Calculated properties

At the rigid-ion Morse (force field) level, ZnSiO3 (Imm2) (-1.2% uniaxial strain along [100]) shows an E_strained − E_unstrained of 1.180 meV per atom and a σ_uniaxial (tensile > 0) of -3.538 GPa.

At the CHGNet 0.3.0 (machine-learned potential) level, anatase TiO2 (No. 141) (under biaxial strain of +0.75% in the (001) plane) shows an E_strained − E_unstrained of 0.931 meV per atom and an avg. in-plane stress (+ = tension) of 1.723 GPa.

According to r2SCAN, ZnNaAs (No. 129) (under biaxial strain of +0.75% in the (001) plane) has an E_strained − E_unstrained of 0.613 meV per atom and an avg. in-plane stress (+ = tension) of 0.769 GPa.

At the PET-OMat-S (machine-learned potential) level, Cs2In2Br3F3 (R3m) (+3.6% biaxial strain in the (0001) plane) shows an E_strained − E_unstrained of 5.956 meV per atom and an avg. in-plane stress (+ = tension) of 0.805 GPa.

According to r2SCAN+D3(BJ), AsCl3 (No. 19) (-2% uniaxial deformation along [001]) has an E_strained − E_unstrained of 0.812 meV per atom and a σ_uniaxial (tensile > 0) of -0.375 GPa.

At the PBEsol level, Cd2Sn4S3Se3 (P2/m) (+3% biaxial strain in the (100) plane, other dimensions held) (remark: doubtful) shows an E_strained − E_unstrained of 16.44 meV per atom.

At the PBE level, GaP (R-3m) (+0.75% biaxial strain in the (0001) plane) shows an E_strained − E_unstrained of 1.362 meV per atom and an avg. in-plane stress (+ = tension) of 1.278 GPa.

According to rigid-ion Morse (force field), tausonite (TiSrO3) (+2% equibiaxial strain in (001), other strain components zero) has an E_strained − E_unstrained of 10.69 meV per atom and an avg. in-plane stress (+ = tension) of 6.712 GPa.

According to SevenNet-l3i5 (machine-learned potential), InAg3Au (No. 160) (under biaxial strain of -1.5% in the (0001) plane) has an E_strained − E_unstrained of 2.296 meV per atom and an avg. in-plane stress (+ = tension) of -1.301 GPa.

According to PBE, Cd5HgS3Te3 (P3m1) (+2% biaxial strain in the (11-20) plane) has an E_strained − E_unstrained of 4.286 meV per atom and an avg. in-plane stress (+ = tension) of 1.252 GPa.

At the PBEsol level, Cd3SeTe2 (No. 156) (+1% uniaxial deformation along [1-100]) (remark: doubtful: it includes the strain energy of another functional's geometry) shows an E_strained − E_unstrained of 1.922 meV per atom.

At the rev-vdW-DF2 level, h-BN (-2.4% uniaxial deformation along [11-20]) shows an E_strained − E_unstrained of 14.17 meV per atom and a σ_uniaxial (tensile > 0) of -21.26 GPa.

At the r2SCAN level, AlInSb2 (No. 156) (under biaxial strain of +1% in the (0001) plane) shows an E_strained − E_unstrained of 2.192 meV per atom and an avg. in-plane stress (+ = tension) of 1.064 GPa.

According to MACE-MPA-0 (machine-learned potential), CrFeCo2N4 (Cm) (-1.5% biaxial strain in the (001) plane) has an E_strained − E_unstrained of 1.965 meV per atom and an avg. in-plane stress (+ = tension) of -2.127 GPa.

According to PET-MAD-S 1.6 (machine-learned potential), AlSc3O6 (R3) (+3% uniaxial strain along [0001], other dimensions held) has an E_strained − E_unstrained of 8.462 meV per atom and a σ_uniaxial (tensile > 0) of 8.232 GPa.

According to PBEsol, Mg2SSe (No. 115) (under biaxial strain of +1% in the (001) plane) has an E_strained − E_unstrained of 0.632 meV per atom and an avg. in-plane stress (+ = tension) of 0.410 GPa.

At the PET-OMat-S (machine-learned potential) level, Ni3Co3Fe2 (No. 115) (under biaxial strain of -1% in the (001) plane) shows an E_strained − E_unstrained of 1.318 meV per atom and an avg. in-plane stress (+ = tension) of -1.960 GPa.

At the PW91 level, beta-MnO2 (under biaxial strain of -2.4% in the (001) plane) (remark: doubtful: it includes the strain energy of another functional's geometry) shows an E_strained − E_unstrained of 32.83 meV per atom.

According to PBEsol+D3(BJ), ZnTe (F-43m) (-3% biaxial strain in the (110) plane) has an E_strained − E_unstrained of 16.51 meV per atom and an avg. in-plane stress (+ = tension) of -3.142 GPa.

According to MEAM (force field), MnCoNi2 (Pmmm) (+1.5% uniaxial strain along [010]) has an E_strained − E_unstrained of 1.068 meV per atom and a σ_uniaxial (tensile > 0) of 2.046 GPa.

At the PET-MAD-S 1.6 (machine-learned potential) level, Au3Y3Sb4 (No. 220) (under biaxial strain of +2.4% in the (001) plane) shows an E_strained − E_unstrained of 10.88 meV per atom and an avg. in-plane stress (+ = tension) of 2.918 GPa.

According to SevenNet-l3i5 (machine-learned potential), L10 MnIr (No. 123) (under biaxial strain of +2.4% in the (110) plane) has an E_strained − E_unstrained of 11.66 meV per atom and an avg. in-plane stress (+ = tension) of 5.408 GPa.

At the SevenNet-0 (machine-learned potential) level, ZnCdO2 (No. 156) (under biaxial strain of -1.5% in the (0001) plane) shows an E_strained − E_unstrained of 2.964 meV per atom and an avg. in-plane stress (+ = tension) of -2.198 GPa.

According to PBEsol, Cd2SeTe (No. 156) (+3% equibiaxial strain in (0001), other strain components zero) has an E_strained − E_unstrained of 16.21 meV per atom and an avg. in-plane stress (+ = tension) of 2.756 GPa.

At the EAM (force field) level, omega-phase Ti (under biaxial strain of -0.8% in the (11-20) plane) shows an E_strained − E_unstrained of 1.317 meV per atom and an avg. in-plane stress (+ = tension) of -1.534 GPa.

At the MACE-MPA-0 (machine-learned potential) level, Ba2VNbO6 (P4/mmm) (+1.5% uniaxial strain along [001], other dimensions held) shows an E_strained − E_unstrained of 1.804 meV per atom and a σ_uniaxial (tensile > 0) of 2.717 GPa.

According to PET-OMat-S (machine-learned potential), Fe7Ni (C2/m) (+1.6% uniaxial strain along [100], other dimensions held) has an E_strained − E_unstrained of 2.504 meV per atom and a σ_uniaxial (tensile > 0) of 4.283 GPa.

According to PET-OMat-S (machine-learned potential), MoPb2O5 (No. 12) (+2% uniaxial deformation along [010]) has an E_strained − E_unstrained of 1.104 meV per atom and a σ_uniaxial (tensile > 0) of 0.927 GPa.

According to SevenNet-l3i5 (machine-learned potential), a 2D sheet of NbHfS4 (uniaxially strained by -1.2% along a shortest lattice vector) has an E_strained − E_unstrained of 1.089 meV per atom and an in-plane uniaxial stress (+ tensile, − compressive) of -0.822 N/m.

At the MACE-MPA-0 (machine-learned potential) level, TaTiC2 (No. 59) ([100] axis strained by +2.4%, remaining dimensions unchanged) shows an E_strained − E_unstrained of 10.67 meV per atom and a σ_uniaxial (tensile > 0) of 13.00 GPa.

At the LDA level, MgZnF4 (Cmmm) (+0.8% uniaxial strain along [010]) shows an E_strained − E_unstrained of 0.316 meV per atom and a σ_uniaxial (tensile > 0) of 1.478 GPa.

At the PBEsol level, WMoO6 (No. 99) (under biaxial strain of +0.75% in the (001) plane) shows an E_strained − E_unstrained of 1.958 meV per atom and an avg. in-plane stress (+ = tension) of 3.248 GPa.